crystal & case & theory & remark & result \\
\hline
Si-N cleavage reaction in silicon nitride wet etching by aqueous NH2O⁻ (model cluster Si(NHSiH3)2F-NHSiH3) & explicit solvation by 3 further H2O, 1 mol dm⁻³ etchant, by an associative mechanism & ωB97M-V/C-PCM//B3LYP-D4 & this method missed its lab check; the change with temperature is unreliable; ωB97M-V's Si-N barriers are far below those from measured etch rates & common logarithm of the transition-state theory (TST) rate per bond per second in 1 molar etchant at 80 °C 4.2 \\
aqueous Si–N hydrolysis assisted by H3PO4 at the SiF-NH corner site of a Si4(NH)6 cage cluster model of silicon nitride with the remaining corners capped by H & explicit solvation by 3 further H2O, 1 mol dm⁻³ etchant, by an associative mechanism & PBE0-D3(BJ)/SMD//B3LYP-D4 & this method missed its lab check; the change with temperature is unreliable; ωB97M-V's Si-N barriers are far below those from measured etch rates & common logarithm of the transition-state theory (TST) rate per bond per second in 1 molar etchant at 80 °C 8.9; common logarithm of the transition-state theory (TST) rate per bond per second in 1 molar etchant at 160 °C 8.0 \\
Si-N bond-breaking reaction in wet etching of silicon nitride by aqueous HF plus H3O⁺ (cluster model SiF3-NHSiH3) & 1 M pre-complexed etchant, +3 explicit H2O, associative route & ωB97M-V/C-PCM//B3LYP-D4 & this method missed its lab check; the change with temperature is unreliable; rough, as its top isn't a saddle; ωB97M-V's Si-N barriers are far below those from measured etch rates & log10 of the Eyring rate constant per bond (s⁻¹) at 80 °C and 1 M preassociated etchant 3.6 \\
aqueous-phase scission of the Si-O linkage by HF in the Si(CH3)(OH)2-OH cluster representing a low-κ SiCOH dielectric & explicit solvation by 3 further H2O, 1 mol dm⁻³ etchant, by an associative mechanism & DLPNO-CCSD(T)/CBS//B3LYP-D4 plus ωB97M-V/SMD solvation & this method missed its lab check; the change with temperature is unreliable & common logarithm of the transition-state theory (TST) rate per bond per second in 1 molar etchant at 80 °C -0.7 \\
the aqueous cleavage of the Ge-Ge bond of GeH2(GeH3)-GeH3 (a cluster model of germanium) by OH⁻ with N(CH3)4⁺ & 3 further explicit waters, etchant at 1 mol/L, its parts already together, direct path with no adduct & PBE0-D3(BJ)/SMD//B3LYP-D4 & this method missed its lab check; the change with temperature is unreliable; ωB97M-V's barriers for Ge and SiGe are far above those from measured etch rates & log10 of the Eyring rate constant per bond (s⁻¹) at 80 °C and 1 M preassociated etchant -2.9 \\
Si–O bond cleavage in Si(NHSiH3)(OSiH3)(OH)-OSiH3 (silicon oxynitride cluster model) via acid hydrolysis with H3O⁺ in water & explicit solvation by 3 further H2O, 1 mol dm⁻³ etchant, by an associative mechanism & ωB97M-V/C-PCM//B3LYP-D4 & this method missed its lab check; the change with temperature is unreliable & common logarithm of the transition-state theory (TST) rate per bond per second in 1 molar etchant at 80 °C 3.4; common logarithm of the transition-state theory (TST) rate per bond per second in 1 molar etchant at 160 °C 3.1 \\
the aqueous cleavage of the Si-O bond of Si(CH3)3-OSi(OH)3 (a cluster model of a silylated oxide or low-k film) by water (helped by H2SO4) & 3 further explicit waters, etchant at 1 mol/L, its parts already together, direct path with no adduct & PBE0-D3(BJ)/SMD//B3LYP-D4 & this method missed its lab check; the change with temperature is unreliable & log10 of the Eyring rate constant per bond (s⁻¹) at 80 °C and 1 M preassociated etchant -2.1; log10 of the Eyring rate constant per bond (s⁻¹) at 160 °C and 1 M preassociated etchant -1.0 \\
W-O bond breaking by H2O in the water-solvated WO2(OH)-OWO2OH cluster model of WO3 & hydrolysis in pure H₂O, 3 explicit waters in addition to the reactants & r2SCAN-D4/SMD//B3LYP-D4 & this method missed its lab check; the change with temperature is unreliable; the metal has fewer neighbors than in many solids, so may react far more easily than its film; the metal may hold too few waters; ωB97M-V's barriers on metals are below measured ones; forms with a further bridge, which can be much lower, were left out & log10 of the reaction rate per bond in 1/s from the Eyring equation for pure water at 80 °C 7.1; log10 of the reaction rate per bond in 1/s from the Eyring equation for pure water at 160 °C 8.0 \\
H3O⁺-assisted cleavage of the Si–O bond by HF in water for the Si(OSiH3)2Cl-OSiH3 cluster model of SiO2 & 1 M pre-complexed etchant, +3 explicit H2O, associative route & ωB97M-V/C-PCM//B3LYP-D4 & this method missed its lab check; the change with temperature is unreliable & log10 of the Eyring rate constant per bond (s⁻¹) at 80 °C and 1 M preassociated etchant -1.7 \\
H3O⁺-mediated In–N bond hydrolysis in In(OH)2(H2O)–NHIn(OH)2(H2O) (InN cluster model) in aqueous solution & hydrolytic pathway, 1 M etchant, 3 added explicit waters & r2SCAN-D4/SMD//B3LYP-D4 & this method missed its lab check; the change with temperature is unreliable; the metal has fewer neighbors than in many solids, so may react far more easily than its film; the metal may hold too few waters; ωB97M-V's barriers on metals are below measured ones; forms with a further bridge, which can be much lower, were left out & common logarithm of the transition-state theory (TST) rate per bond per second in 1 molar etchant at 80 °C 2.0; common logarithm of the transition-state theory (TST) rate per bond per second in 1 molar etchant at 160 °C 3.9 \\
aqueous cleavage of the Si-Si bond of SiF-Si under the dimer of a nine-atom cage cut from Si(100) and capped with H (a cluster model of silicon) by water & microsolvated by 3 additional waters, in pure water, direct adduct-free channel & LC-ωPBE-D3(BJ)/SMD//B3LYP-D4 & this method missed its lab check; the change with temperature is unreliable; a structure keeps a stray imaginary mode; the vibrations don't confirm a saddle; a lower path may exist & log10 of the reaction rate per bond in 1/s from the Eyring equation for pure water at 80 °C -5.0; log10 of the reaction rate per bond in 1/s from the Eyring equation for pure water at 160 °C -3.3 \\
Si-N bond-breaking reaction in wet etching of silicon nitride by aqueous HF plus H3O⁺ (cluster model Si(NH2)2(OH)-NH2) & 1 M pre-complexed etchant, +3 explicit H2O, associative route & PBE0-D3(BJ)/SMD//B3LYP-D4 & this method missed its lab check; the change with temperature is unreliable; another path, with a much lower barrier, may be taken instead; ωB97M-V's Si-N barriers are far below those from measured etch rates & log10 of the Eyring rate constant per bond (s⁻¹) at 80 °C and 1 M preassociated etchant 5.7 \\
scission of the Ga-N bond in [Ga(OH)3-NH2]⁻ (a model cluster for GaN in alkaline media) by OH⁻ in aqueous solution & hydrolytic pathway, 1 M etchant, 3 added explicit waters & PBE0-D3(BJ)/SMD//B3LYP-D4 & this method missed its lab check; the change with temperature is unreliable; continuum solvation is poor at so high a charge; the metal has fewer neighbors than in many solids, so may react far more easily than its film; the metal may hold too few waters; ωB97M-V's barriers on metals are below measured ones & common logarithm of the transition-state theory (TST) rate per bond per second in 1 molar etchant at 80 °C 8.3 \\
the aqueous cleavage of the Sn-O bond of Sn(OH)3-OSn(OH)3 (a cluster model of SnO2) by OH⁻ & no further explicit waters, etchant at 1 mol/L, hydrolysis & r2SCAN-D4/SMD//B3LYP-D4 & this method missed its lab check; the change with temperature is unreliable; the metal has fewer neighbors than in many solids, so may react far more easily than its film; the metal may hold too few waters; with so few waters the separated reactants lie too high, so the etchant seems too reactive; ωB97M-V's barriers on metals are below measured ones; forms with a further bridge, which can be much lower, were left out & common logarithm of the transition-state theory (TST) rate per bond per second in 1 molar etchant at 80 °C -1.5 \\
hydrolytic cleavage of Si–H by liquid water in the SiH(GeH3)2–H cluster representing SiGe & microsolvated by 3 additional waters, in pure water, direct adduct-free channel & DLPNO-CCSD(T)/CBS//B3LYP-D4 plus ωB97M-V/SMD solvation & this method missed its lab check; the change with temperature is unreliable & log10 of the reaction rate per bond in 1/s from the Eyring equation for pure water at 80 °C -10.5; log10 of the reaction rate per bond in 1/s from the Eyring equation for pure water at 160 °C -7.8 \\
H3PO4-induced Ge–F bond rupture in Ge(OH)3-F in aqueous media & explicit solvation by 3 further H2O, 1 mol dm⁻³ etchant, by an associative mechanism & r2SCAN-D4/SMD//B3LYP-D4 & this method missed its lab check; the change with temperature is unreliable & common logarithm of the transition-state theory (TST) rate per bond per second in 1 molar etchant at 80 °C 7.2; common logarithm of the transition-state theory (TST) rate per bond per second in 1 molar etchant at 160 °C 6.1 \\
Si-O bond breaking by OH⁻(aq) in SiO2 modeled as a SiF3-OSi(OH)F2 cluster & explicit solvation by 3 further H2O, 1 mol dm⁻³ etchant, by an associative mechanism & LC-ωPBE-D3(BJ)/SMD//B3LYP-D4 & this method missed its lab check; the change with temperature is unreliable & common logarithm of the transition-state theory (TST) rate per bond per second in 1 molar etchant at 80 °C 3.9 \\
the aqueous cleavage of the Si-N bond of Si(OH)3-NH2 (a cluster model of silicon nitride) by water & no further explicit waters, etchant at 1 mol/L, associative path & DLPNO-CCSD(T)/CBS//B3LYP-D4 plus ωB97M-V/SMD solvation & this method missed its lab check; the change with temperature is unreliable; ωB97M-V's Si-N barriers are far below those from measured etch rates & log10 of the reaction rate per bond in 1/s from the Eyring equation for pure water at 80 °C -2.4; log10 of the reaction rate per bond in 1/s from the Eyring equation for pure water at 160 °C -0.5 \\
aqueous cleavage of the Si-O bond of SiH3-OSiH3 (a cluster model of hydrogen silsesquioxane) by water (helped by H3PO4) & direct reaction in 1 M etchant without forming an adduct, 3 extra explicit solvent waters & r2SCAN-D4/SMD//B3LYP-D4 & this method missed its lab check; the change with temperature is unreliable & common logarithm of the transition-state theory (TST) rate per bond per second in 1 molar etchant at 80 °C 1.0; common logarithm of the transition-state theory (TST) rate per bond per second in 1 molar etchant at 160 °C 1.6 \\
the aqueous cleavage of the Al-O bond of AlF2(H2O)-OAl(OH)2(H2O) (a cluster model of Al2O3) by water & 3 further explicit waters, in pure water, hydrolysis & r2SCAN-D4/SMD//B3LYP-D4 & this method missed its lab check; the change with temperature is unreliable; the metal has fewer neighbors than in many solids, so may react far more easily than its film; the metal may hold too few waters; ωB97M-V's barriers on metals are below measured ones; forms with a further bridge, which can be much lower, were left out & log10 of the reaction rate per bond in 1/s from the Eyring equation for pure water at 80 °C 5.9; log10 of the reaction rate per bond in 1/s from the Eyring equation for pure water at 160 °C 7.0 \\
the aqueous oxidation of the Ge-H bond of GeH(GeH3)2-H (a cluster model of germanium) by HO2⁻ & 4 further explicit waters, etchant at 1 mol/L, one-step oxidation & LC-ωPBE-D3(BJ)/SMD//B3LYP-D4 & this method missed its lab check; the change with temperature is unreliable; B3LYP-D4 and ωB97M-V disagree, so the saddle may be misplaced; ωB97M-V's barriers for Ge and SiGe are far above those from measured etch rates & common logarithm of the transition-state theory (TST) rate per bond per second in 1 molar etchant at 80 °C -11.2 \\
the aqueous cleavage of the Si-Ge bond of Si(GeH3)(OH)2-GeH3 (a cluster model of SiGe) by water (helped by ethylenediamine) & 3 further explicit waters, etchant at 1 mol/L, associative path & PBE0-D3(BJ)/SMD//B3LYP-D4 & this method missed its lab check; the change with temperature is unreliable; ωB97M-V's barriers for Ge and SiGe are far above those from measured etch rates & common logarithm of the transition-state theory (TST) rate per bond per second in 1 molar etchant at 80 °C 5.9 \\
Si-O bond breaking by OH⁻(aq) in SiO2 modeled as a SiF3-OSiF3 cluster & explicit solvation by 3 further H2O, 1 mol dm⁻³ etchant, by an associative mechanism & PBE0-D3(BJ)/SMD//B3LYP-D4 & this method missed its lab check; the change with temperature is unreliable & common logarithm of the transition-state theory (TST) rate per bond per second in 1 molar etchant at 80 °C 4.2 \\
the aqueous cleavage of the Si-N bond of Si(NH2)-NH at a corner of the cage Si4(NH)6, whose other corners bear H (a cluster model of silicon nitride) by OH⁻ & 3 further explicit waters, etchant at 1 mol/L, associative path & ωB97M-V/C-PCM//B3LYP-D4 & this method missed its lab check; the change with temperature is unreliable; ωB97M-V's Si-N barriers are far below those from measured etch rates & common logarithm of the transition-state theory (TST) rate per bond per second in 1 molar etchant at 80 °C 3.2 \\